Calculated properties

La5CS4 (110) (space group No. 87), 6.4 Å slab
functional: vdW-DF2
computed band gap: 0.00 eV

Ir2Co2NiAl5 (space group No. 10)
functional: r2SCAN meta-GGA
computed band gap: 0.00 eV